We ran PET-OMat-S (machine-learned potential) on LaRhGe [I41md] and found that its shear modulus (VRH average) is 11.68 GPa, its Hill-averaged Young's modulus is 33.62 GPa, its c$_{11}$ is 98.89 GPa, its c$_{12}$ is 76.85 GPa, its c$_{13}$ is 93.63 GPa and its c$_{33}$ is 133.0 GPa.
We ran PET-OMAD-S (machine-learned potential) on WVSiGe3 [Amm2] and found that its shear modulus (VRH average) is 129.5 GPa, its Hill-averaged Young's modulus is 310.5 GPa, its Hill-averaged Poisson ratio is 0.199, its longitudinal wave speed c$_L$ in a polycrystal is 6.063 km s⁻¹, its v$_t$ (polycrystal) is 3.718 km s⁻¹ and its θ$_D$^el is 504.5 K.
We ran PET-OMat-S (machine-learned potential) on the La-Cd compound LaCd$_5$ [P6/mmm, no. 191] and found that its shear modulus (VRH average) is 22.48 GPa, its Hill-averaged Young's modulus is 59.26 GPa, its c$_{11}$ is 82.87 GPa, its c$_{12}$ is 44.47 GPa, its c$_{13}$ is 36.72 GPa and its c$_{33}$ is 86.15 GPa.
We ran PET-MAD-S 1.6 (machine-learned potential) on Cu2ZnGeSeS2Te [Cm] and found that its shear modulus (VRH average) is 29.17 GPa, its Hill-averaged Young's modulus is 76.24 GPa, its largest normal-mode wavenumber at the simulation cell's Brillouin-zone center is 306.9 cm⁻¹, its E$_{mix}$ (ref. Cu$_2$ZnGeS$_3$Te and Cu$_2$ZnGeSe$_3$Te, both Cm) is 7.686 meV/atom, its Hill-averaged Poisson ratio is 0.307 and its longitudinal wave speed c$_L$ in a polycrystal is 4.486 km s⁻¹.
When Cd$_6$S$_5$Te [Cm, no. 8] is calculated with Stillinger-Weber (force field), the shear modulus (VRH average) is 36.10 GPa, the Hill-averaged Young's modulus is 89.70 GPa, the Hill-averaged Poisson ratio is 0.242, the longitudinal wave speed c$_L$ in a polycrystal is 4.571 km s⁻¹, the v$_t$ (polycrystal) is 2.666 km s⁻¹ and the θ$_D$^el is 296.4 K.
When alpha-BiB3O6 [C2] is calculated with PET-OMAD-S (machine-learned potential), the shear modulus (VRH average) is 27.72 GPa, the Hill-averaged Young's modulus is 70.36 GPa, the Hill-averaged Poisson ratio is 0.269, the longitudinal wave speed c$_L$ in a polycrystal is 4.271 km s⁻¹, the v$_t$ (polycrystal) is 2.401 km s⁻¹ and the θ$_D$^el is 350.8 K.
When In$_3$AlP$_3$Sb [R3m, no. 160] is calculated with vdW-DF2, the shear modulus (VRH average) is 23.64 GPa, the Hill-averaged Young's modulus is 60.11 GPa, the c$_{11}$ is 76.62 GPa, the c$_{12}$ is 29.35 GPa, the c$_{13}$ is 23.41 GPa and the c$_{33}$ is 89.21 GPa.
We ran PET-OMAD-S (machine-learned potential) on WV3C4 [P-6m2] and found that its shear modulus (VRH average) is 193.3 GPa, its Hill-averaged Young's modulus is 477.8 GPa, its c$_{11}$ is 530.5 GPa, its c$_{12}$ is 144.2 GPa, its c$_{13}$ is 167.0 GPa and its c$_{33}$ is 732.5 GPa.
We ran PET-MAD-S 1.6 (machine-learned potential) on the cesium rubidium sodium selenide CsRbNa$_2$Se$_2$ [P4mm, no. 99] and found that its shear modulus (VRH average) is 10.50 GPa, its Hill-averaged Young's modulus is 26.90 GPa, its c$_{11}$ is 39.53 GPa, its c$_{12}$ is 6.35 GPa, its c$_{13}$ is 15.97 GPa and its c$_{33}$ is 28.38 GPa.
We ran optB88-vdW on LiHg2TlSe2S2 [C2] and found that its shear modulus (VRH average) is 11.48 GPa, its Hill-averaged Young's modulus is 31.24 GPa, its largest normal-mode wavenumber at the simulation cell's Brillouin-zone center is 390.9 cm⁻¹, its E$_{mix}$ (ref. LiHg$_2$TlS$_4$ and LiHg$_2$TlSe$_4$, both I$\bar{4}$2m) is 1.144 meV/atom, its Hill-averaged Poisson ratio is 0.360 and its longitudinal wave speed c$_L$ in a polycrystal is 2.892 km s⁻¹.
We ran PET-OMAD-S (machine-learned potential) on the sodium lithium nitride NaLi$_2$N$_9$ [C2/m, no. 12] and found that its shear modulus (VRH average) is 12.83 GPa, its Hill-averaged Young's modulus is 34.30 GPa, its largest normal-mode wavenumber at the simulation cell's Brillouin-zone center is 2222 cm⁻¹, its E$_{mix}$ (ref. LiN$_3$ and NaN$_3$, both C2/m) is 7.143 meV/atom, its Hill-averaged Poisson ratio is 0.337 and its longitudinal wave speed c$_L$ in a polycrystal is 5.266 km s⁻¹.
When BaSrAgBi [F-43m] is calculated with PBEsol, the shear modulus (VRH average) is 18.80 GPa, the Hill-averaged Young's modulus is 47.49 GPa, the c$_{11}$ is 60.15 GPa, the c$_{12}$ is 20.03 GPa, the c$_{44}$ is 18.00 GPa and the Hill-averaged Poisson ratio is 0.263.
We ran SevenNet-0 (machine-learned potential) on Sc$_4$NO$_3$ [Pm$\bar{3}$m, no. 221] and found that its shear modulus (VRH average) is 68.60 GPa, its Hill-averaged Young's modulus is 183.3 GPa, its c$_{11}$ is 336.7 GPa, its c$_{12}$ is 110.8 GPa, its c$_{44}$ is 48.55 GPa and its Hill-averaged Poisson ratio is 0.336.
When the palladium hafnium selenide Pd$_3$HfSe$_5$ [R3, no. 146] is calculated with MACE-MPA-0 (machine-learned potential), the shear modulus (VRH average) is 18.24 GPa, the Hill-averaged Young's modulus is 50.43 GPa, the c$_{11}$ is 108.7 GPa, the c$_{12}$ is 62.99 GPa, the c$_{13}$ is 64.65 GPa and the c$_{33}$ is 68.72 GPa.
When Ca$_2$Os$_2$SiGeC [Cm, no. 8] is calculated with PET-OMat-S (machine-learned potential), the shear modulus (VRH average) is 55.03 GPa, the Hill-averaged Young's modulus is 138.7 GPa, the largest normal-mode wavenumber at the simulation cell's Brillouin-zone center is 916.7 cm⁻¹, the E$_{mix}$ (ref. Ca$_2$Os$_2$Ge$_2$C and Ca$_2$Os$_2$Si$_2$C, both C2/m) is -1.723 meV/atom, the Hill-averaged Poisson ratio is 0.261 and the longitudinal wave speed c$_L$ in a polycrystal is 4.744 km s⁻¹.
When Bi$_2$PS [R$\bar{3}$m, no. 166] is calculated with PET-MAD-S 1.6 (machine-learned potential) (remark: doubtful: it relaxed to a cell whose proportions differ from the given one's by over 8%), the shear modulus (VRH average) is 18.00 GPa, the Hill-averaged Young's modulus is 49.38 GPa, the c$_{11}$ is 89.33 GPa, the c$_{12}$ is 47.18 GPa, the c$_{13}$ is 57.51 GPa and the c$_{33}$ is 73.58 GPa.
We ran PET-OMAD-S (machine-learned potential) on Ta2GaGe [R3m] and found that its shear modulus (VRH average) is 47.20 GPa, its Hill-averaged Young's modulus is 129.7 GPa, its c$_{11}$ is 240.1 GPa, its c$_{12}$ is 178.1 GPa, its c$_{13}$ is 92.58 GPa and its c$_{33}$ is 330.9 GPa.
When Cu2TeI2Br4 [P-1] is calculated with rVV10, the shear modulus (VRH average) is 7.28 GPa, the Hill-averaged Young's modulus is 19.36 GPa, the largest normal-mode wavenumber at the simulation cell's Brillouin-zone center is 189.6 cm⁻¹, the E$_{mix}$ (ref. Cu$_2$TeBr$_6$ and Cu$_2$TeI$_6$, both R$\bar{3}$) is 3.447 meV/atom and the Hill-averaged Poisson ratio is 0.330.
We ran SevenNet-0+D3(BJ) (machine-learned potential) on LuGeTe$_3$ [P$\bar{3}$1m, no. 162] and found that its shear modulus (VRH average) is 11.33 GPa, its Hill-averaged Young's modulus is 30.19 GPa, its c$_{11}$ is 57.84 GPa, its c$_{12}$ is 26.93 GPa, its c$_{13}$ is 19.14 GPa and its c$_{33}$ is 35.62 GPa.
We ran PET-OMat-S (machine-learned potential) on Mg2Cd3SeS4 [Cm] and found that its shear modulus (VRH average) is 17.47 GPa, its Hill-averaged Young's modulus is 47.10 GPa, its largest normal-mode wavenumber at the simulation cell's Brillouin-zone center is 332.8 cm⁻¹, its E$_{mix}$ (ref. Mg$_2$Cd$_3$Se$_5$ and Mg$_2$Cd$_3$S$_5$, both Cm) is 10.92 meV/atom, its Hill-averaged Poisson ratio is 0.348 and its longitudinal wave speed c$_L$ in a polycrystal is 4.417 km s⁻¹.
We ran MACE-MPA-0 (machine-learned potential) on the potassium beryllium oxide K$_2$BeO$_2$ [I4/mmm, no. 139] and found that its shear modulus (VRH average) is 11.61 GPa, its Hill-averaged Young's modulus is 31.01 GPa, its c$_{11}$ is 50.06 GPa, its c$_{12}$ is 20.32 GPa, its c$_{13}$ is 18.29 GPa and its c$_{33}$ is 71.03 GPa.
When Zr3GeO8 [Pmmm] is calculated with rigid-ion Morse (force field), the shear modulus (VRH average) is 110.9 GPa, the Hill-averaged Young's modulus is 292.4 GPa, the Hill-averaged Poisson ratio is 0.318, the longitudinal wave speed c$_L$ in a polycrystal is 8.729 km s⁻¹, the v$_t$ (polycrystal) is 4.509 km s⁻¹ and the θ$_D$^el is 655.9 K.
We ran rVV10 on Bi$_3$SbO$_4$F$_4$ [Cm, no. 8] and found that its shear modulus (VRH average) is 27.80 GPa, its Hill-averaged Young's modulus is 69.04 GPa and its Hill-averaged Poisson ratio is 0.242.
We ran PET-MAD-S 1.6 (machine-learned potential) on the rubidium tin zinc telluride Rb$_2$SnZn$_2$Te$_4$ [C2/m, no. 12] and found that its shear modulus (VRH average) is 12.94 GPa, its Hill-averaged Young's modulus is 32.16 GPa, its Hill-averaged Poisson ratio is 0.243, its longitudinal wave speed c$_L$ in a polycrystal is 2.755 km s⁻¹, its v$_t$ (polycrystal) is 1.606 km s⁻¹ and its θ$_D$^el is 163.3 K.